## w-aluminum nitride, Si–Zn complex (SiAl–ZnAl), charge +1, spin 1/2, about C1 symmetry, nucleus: Si with 4 N at 1.74 to 1.79 Å, part of the defect, 3.76 Å from the atom with the most spin
hybrid DFT (HSE06) results
remark: the isotropic part lacks core polarization
principal ²⁹Si hyperfine value (smallest in size): 0.98 MHz
principal ²⁹Si hyperfine value (middle in size): 1.61 MHz
principal ²⁹Si hyperfine value (largest in size): 1.70 MHz

## α-quartz silica in P3_221, #154, Sn–Zr complex (SnSi–ZrSi), charge +1, spin 1/2, about C1 symmetry, nucleus: Si with 4 O at 1.59 to 1.63 Å, 3.71 Å from the atom with the most spin
hybrid DFT (HSE06) results
remark: the isotropic part lacks core polarization
principal ²⁹Si hyperfine value (smallest in size): 0.80 MHz
principal ²⁹Si hyperfine value (middle in size): 1.72 MHz
principal ²⁹Si hyperfine value (largest in size): 1.94 MHz

## diamond cubic Si in Fd-3m, Au on Si's site next to interstitial vanadium (V, which isn't a vacancy), charge -1, spin 3/2, about C3v symmetry, nucleus: Si with 3 Si at 2.34 to 2.35 Å, 1 Au at 2.46 Å and 1 V at 2.72 Å, 2.72 Å from the atom with the most spin, mean of 3 alike
hybrid DFT (HSE06) results
remark: sensitive to the k-mesh; the isotropic part lacks core polarization
principal ²⁹Si hyperfine value (smallest in size): 20.8 MHz
principal ²⁹Si hyperfine value (middle in size): 24.0 MHz
principal ²⁹Si hyperfine value (largest in size): 28.0 MHz

## alpha-Al2O3 in R-3c, Hf on Al's site next to Si on Al's site, charge -1, spin 1/2, about C3 symmetry, nucleus: Si with 3 O at 1.87 Å, part of the defect and with the most spin
hybrid DFT (HSE06) results
remark: this charge is never the stable one; the isotropic part lacks core polarization
principal ²⁹Si hyperfine value (smallest in size): -829 MHz
principal ²⁹Si hyperfine value (middle in size): -829 MHz
principal ²⁹Si hyperfine value (largest in size): -1008 MHz

## 4H-SiC in P63mc, Sc on Si's site next to interstitial C, 4H polytype, charge -2, spin 1/2, on the quasi-cubic site of Si, about Cs symmetry, nucleus: Si with 4 C at 1.73 to 1.88 Å, 1.73 Å from the atom with the most spin, mean of 2 alike
hybrid DFT (HSE06) results
remark: the isotropic part lacks core polarization
principal ²⁹Si hyperfine value (smallest in size): 11.7 MHz
principal ²⁹Si hyperfine value (middle in size): 14.3 MHz
principal ²⁹Si hyperfine value (largest in size): 15.7 MHz

## β-silicon nitride, vanadium replacing Si, charge -1, spin 1, about Cs symmetry, nucleus: Si with 4 N at 1.67 to 1.75 Å, 3.07 Å from the atom with the most spin, mean of 2 alike
hybrid DFT (HSE06) results
remark: the isotropic part lacks core polarization
principal ²⁹Si hyperfine value (smallest in size): -8.06 MHz
principal ²⁹Si hyperfine value (middle in size): -8.24 MHz
principal ²⁹Si hyperfine value (largest in size): -9.83 MHz

## sinoite (disilicon dinitride oxide), B–O complex (BSi–ON), charge -1, spin 1/2, about C1 symmetry, nucleus: Si with 1 O at 1.65 Å and 3 N at 1.69 to 1.75 Å, 3.07 Å from the atom with the most spin
hybrid DFT (HSE06) results
remark: this charge is never the stable one; the isotropic part lacks core polarization
principal ²⁹Si hyperfine value (smallest in size): -172 MHz
principal ²⁹Si hyperfine value (middle in size): -172 MHz
principal ²⁹Si hyperfine value (largest in size): -192 MHz

## hafnon (hafnium silicate), Ti–Y complex (TiHf–YHf), charge 0, spin 1/2, about C1 symmetry, nucleus: Si with 4 O at 1.61 to 1.67 Å, 3.22 Å from the atom with the most spin
hybrid DFT (HSE06) results
remark: the isotropic part lacks core polarization
principal ²⁹Si hyperfine value (smallest in size): 14.1 MHz
principal ²⁹Si hyperfine value (middle in size): 16.1 MHz
principal ²⁹Si hyperfine value (largest in size): 16.2 MHz

## ZB gallium arsenide, O–Si complex (OAs–SiAs), charge -1, spin 1/2, about C1 symmetry, nucleus: Si with 4 Ga at 2.37 to 2.42 Å, part of the defect, 4.53 Å from the atom with the most spin
hybrid DFT (HSE06) results
remark: this charge is never the stable one; rough, as it's sensitive to the k-mesh; the isotropic part lacks core polarization
principal ²⁹Si hyperfine value (smallest in size): -2.39 MHz
principal ²⁹Si hyperfine value (middle in size): -2.46 MHz
principal ²⁹Si hyperfine value (largest in size): -5.26 MHz

## hexagonal gallium nitride, Fe–Si complex (FeGa–SiGa), charge +1, spin 5/2, about C1 symmetry, nucleus: Si with 4 N at 1.77 to 1.79 Å, part of the defect, 3.18 Å from the atom with the most spin
hybrid DFT (HSE06) results
remark: the isotropic part lacks core polarization
principal ²⁹Si hyperfine value (smallest in size): -1.34 MHz
principal ²⁹Si hyperfine value (middle in size): -1.66 MHz
principal ²⁹Si hyperfine value (largest in size): -2.91 MHz

## A-lanthanum oxide, F–Si complex (FO–SiLa), charge +1, spin 1/2, on the O site with 6 La at a mean 2.73 Å, about C1 symmetry, nucleus: Si with 4 O at 1.65 to 1.68 Å, part of the defect, 3.97 Å from the atom with the most spin
hybrid DFT (HSE06) results
remark: this charge is never the stable one; the cell is far too small for this state; the isotropic part lacks core polarization
principal ²⁹Si hyperfine value (smallest in size): -15.0 MHz
principal ²⁹Si hyperfine value (middle in size): -15.2 MHz
principal ²⁹Si hyperfine value (largest in size): -16.1 MHz